| Compound | Symmetry | Method | ΔE_f [eV per atom] |
|---|---|---|---|
| intermetallic SrMg2Rh2 | No. 139 | r2SCAN | -0.31 |
| OsO2F | No. 5 | r2SCAN+rVV10 | -1.38 |